Calculated properties

## Mg1 Si1(012) surface in P2<sub>1</sub>/m, no. 11
r2SCAN results
γ<sub>surf</sub>: 0.74 J/m²

## B2 Fe5 V12 in Amm2, no. 38
r2SCAN results
mean atomic volume: 12.0 Å3/atom

## Ir1 S3 Sc1 in P-1, no. 2
r²SCAN+rVV10 results
D<sub>calc</sub>: 6.07 g/cm³
E<sub>hull</sub> (compound itself excluded from the hull): 58 meV/atom
cohesive energy of the solid: 5.52 eV per atom

## Mn1 Nb6 O4 in P4/mmm, no. 123
r2SCAN results
net magnetization: 0.00 μB/atom

## BaNi3Se4 in Cm
r2SCAN results
calculated minimum vertical gap between the valence and conduction bands: 0.81 eV

## Co7Ge3 in C2/m, (010) surface
r2SCAN results
work function: 4.69 eV

## F7 Pd1 Y1 in P2<sub>1</sub>, no. 4
r2SCAN results
reaction energy for F<sub>2</sub> evolution: 2.49 eV per molecule
mass of F<sub>2</sub> liberated in step 1 per unit mass of starting material: 5.8 %

## Cu2 O6 Ru1 in P1, no. 1
r2SCAN results
D<sub>calc</sub>: 5.14 g/cm³
E<sub>hull</sub> (compound itself excluded from the hull): 64 meV/atom
cohesive energy of the solid: 4.16 eV per atom
DOS at E<sub>F</sub>: 0.26 per eV per atom

## Ga5 Hf2 Ni6 in Pm-3, no. 200
r2SCAN results
modulus of rigidity: 80 GPa
Young's modulus of elasticity: 208 GPa

## Si3 Tc2 Zn1 in Amm2, no. 38
a learned potential, Reuss's bound at 300 K, on a structure that the potential relaxed and DFT didn't results
Reuss bulk modulus at 300 K from a machine-learning interatomic potential: 211.8 GPa

## corrugated-layer LiFeO<sub>2</sub>
r²SCAN+U results
spin-spiral energy gain over the lowest collinear state: 0.0 meV per magnetic atom
spin-spiral rotation angle per unit length: 0 ° per nm
angular deviation δθ from collinearity for the nearest twisted spin pair in the magnetic spiral: 0.00 degrees

## Al1 Lu2 Ni9(201) surface in Cmmm, no. 65
r2SCAN results
γ<sub>surf</sub>: 2.18 J/m²